{"compound": "two-atom system of uncharged Sn and Sb in free space", "system": "lowest electronic state found, classical scattering, repulsive part of the potential, vs. center-of-mass energy", "method": "scalar-relativistic CCSD(T)", "remark": "not checked against measurements", "transport cross section at 100 eV [Å²]": 5.55, "transport cross section at 300 eV [Å²]": 3.64}
{"compound": "amorphous In-Ga-Zn oxide (In:Ga:Zn = 1:2:1)", "system": "O atom (bonded to 2 In and 1 Ga at 1.84 to 2.13 Å), defect-free, quenched sample 3", "method": "r2SCAN with semicore states", "remark": "such values missed their lab check; a learned potential made the glass; the sign means little, as η is near 1", "¹⁷O quadrupolar coupling constant C_Q [MHz]": 4.78}
{"compound": "gaseous RhCp(PMe3)", "system": "name: (cyclopentadienyl)(trimethylphosphine)rhodium", "method": "ωB97M-V//ωB97X-D3(BJ)", "remark": "a ground state's spin is unsure", "weight of Rh-centered 4d orbitals in the vertical-ionization hole orbital [%]": 40, "weight of C-centered 2p orbitals in the vertical-ionization hole orbital [%]": 30, "weight of Rh-centered 5s orbitals in the vertical-ionization hole orbital [%]": 17, "weight of P-centered 3p orbitals in the vertical-ionization hole orbital [%]": 6, "r_rms of the orbital vacated on vertical ionisation [Å]": 1.9}
{"compound": "the aqueous cleavage of the Si-Ge bond of Si(GeH3)F2-GeH3 (a cluster model of SiGe) by HF2⁻", "system": "3 further explicit waters, etchant at 1 mol/L, an alternative to the lowest path found, associative path", "method": "r2SCAN-D4/SMD//B3LYP-D4", "remark": "this method missed its lab check; ωB97M-V's barriers for Ge and SiGe are far above those from measured etch rates", "Gibbs energy of activation at 25 °C taken as the largest increase from the reactants or any preceding minimum [kJ/mol]": 34.2}
{"compound": "gas-phase ion-pair formation e⁻ + GaMe2(iPr) → GaMe2⁺ + iPr⁻ + e⁻", "method": "PBE0-D3(BJ)//ωB97X-D3(BJ)", "remark": "not checked against measurements", "0 K thermochemical limit for the reaction [eV]": 8.98}
{"compound": "model SiOCH: methylated a-SiO2, 2.8 Si-CH3 nm⁻², 1.4 OH nm⁻²", "system": "reaction O-H* + Ru(tmm)(CO)3 → O-Ru(CO)3(tmm·H)* (Ru(tmm)(CO)3 = tricarbonyl(trimethylenemethane)ruthenium) at a full inhibitor layer of (dimethylamino)dimethyl(3,3,3-trifluoropropyl)silane (bound by SiMe2(C2H4CF3)(NMe2) + H* → SiC5H10F3* + C2H7N; 0.7 per nm²), A = 1.45 nm² per cell", "method": "r2SCAN+rVV10", "remark": "an unconfirmed saddle; one patch of a glass that a learned potential made; the slab may have a lower form", "net Bader charge of the reacting O atom at the TS [e]": -1.42, "net Bader charge of the reacting H atom at the TS [e]": 0.50, "net Bader charge of the reacting Ru atom at the TS [e]": 1.02, "net Bader charge of the reacting C atom at the TS [e]": -0.18}
{"compound": "Cl on O's site in amorphous In-Zn oxide (In:Zn = 1:3)", "system": "mean over sites", "method": "HSE06 (relaxed in HSE06)", "remark": "a learned potential made the glass; not checked against measurements", "ΔE for filling V_O with ½Cl2 (q = 0 → +1, EF = E_CBM, negative if favorable) [eV]": -1.85, "ΔE for filling V_O with ½Cl2 (q = +2 → +1, EF = E_CBM, negative if favorable) [eV]": -1.29}
{"compound": "a-InZnO (In:Zn = 1:5)", "system": "Zn atom (neighbours O at 1.86, 1.94 and 1.98 Å; nearest metal Zn at 2.62 Å; 2.21 Å from the defect) at an O vacancy holding one H (charge 0; as H on metal; the missing O was bonded to 1 In and 2 Zn; nearest metals In at 1.7 Å, Zn at 2.2 Å, Zn at 2.5 Å, Zn at 2.6 Å and Zn at 3.1 Å)", "method": "HSE06 on r2SCAN geometries", "remark": "a learned potential made the glass; this form is never the stable one in HSE06", "s-projected atomic spin population (PAW sphere) [electrons]": 0.003, "spin-up minus spin-down p occupancy of the atom's PAW sphere [electrons]": 0.022, "local d spin magnetization in the PAW sphere [electrons]": 0.016}
{"compound": "H diffusion toward the bulk at the Ru(0001) surface", "system": "1.7 H nm⁻², initial state: lowest-energy site ≤ 2.15 Å deep, final state: lowest-energy site 2.15–4.3 Å deep", "method": "BEEF-vdW on rescaled rev-vdW-DF2 geometries", "ZPE-uncorrected overall barrier [eV]": 0.58}
{"compound": "tetragonal dihafnium silicide", "space_group": "I4/mcm, No. 140", "system": "0.2 at% Si above stoichiometry", "method": "RPBE + dilute-defect thermodynamics", "remark": "the same calculation in r2SCAN missed its lab check on diffusion in compounds; a lower path may exist", "Q_eff(V_Si, ⟂ c, 300 °C) = E_f + Em [eV]": 9.99, "Q_eff ⊥ c (300 °C, Hf antisite-vacancy pair, formation + migration) [eV]": 14.84, "Q_eff ⊥ c (300 °C, Si antisite-vacancy pair, formation + migration) [eV]": 4.56, "in-plane (⟂ c) effective diffusion activation energy at 300 °C, divacancy mechanism, including formation and migration terms [eV]": 7.93, "in-plane (basal) effective diffusion activation energy for interstitial Hf at 300 °C, sum of formation and migration energies [eV]": 8.22, "in-plane (basal) effective diffusion activation energy for interstitial Si at 300 °C, sum of formation and migration energies [eV]": 4.23}
{"compound": "clean (110) face of SnO2 in the tetragonal rutile structure", "system": "etch step Cl2(g) → Cl (on 1 O) + Cl (on 1 Sn) (Cl2 breaking its Cl-Cl bond), simulation cell of 1.29 nm²", "method": "RPBE//r2SCAN+rVV10", "remark": "not checked against measurements; sensitive to the slab's thickness", "activation energy from the adsorbed state [eV]": 0.29, "transition-state energy relative to the separated reactants [eV]": 0.25, "reverse barrier [eV]": 0.57}
{"compound": "Cu", "space_group": "Fm-3m", "system": "Ni migration by the vacancy mechanism, on Cu's site, paired with a vacancy of Cu", "method": "DFT (r2SCAN)", "net Bader charge of the Ni atom in the transition state [e]": 0.04, "Ni magnetic moment at the saddle point [Bohr magnetons]": 0.0, "transition-state relaxation volume [Å³]": -3.2, "minimum Ni-Cu distance at the transition state [Å]": 2.33}